First-principles data

HfN2W (P-6m2)
functional: DFT (LDA)
elastic Debye temperature: 566.3 K

Co6NiPdSi8 (R3)
functional: GFN1-xTB (tight binding)
elastic Debye temperature: 429.4 K

Hg2S3SeZn2 (Pmm2)
functional: Stillinger-Weber (force field)
elastic Debye temperature: 223.5 K

Co4Cu5Pt3 (Pmm2)
functional: PET-OMat-S (machine-learned potential)
elastic Debye temperature: 307.2 K